Calculated properties

ordered Hg0.25Mg0.75S0.75Te0.25 in R3m by DFT (PBEsol) => ΔE_f -1.00 eV/atom
C2H8MnN2O4Te2 in P2_1/c, 8 GPa by rVV10 => maximum local spin moment 4.081 Bohr magnetons
Ta2NiAs in P2_1/m, (100) biaxial strain, ε = -1% by MACE-MPA-0 (machine-learned potential) => energy relative to the unstrained structure 3.377 meV/atom, avg. in-plane stress (+ = tension) -3.528 GPa
Co7Sn in Fm-3m, ε_[110] = +1.6%, uniaxial by DFT (PBEsol) => energy relative to the unstrained structure 1.956 meV/atom, stress along the uniaxial loading direction (positive for tension) 3.277 GPa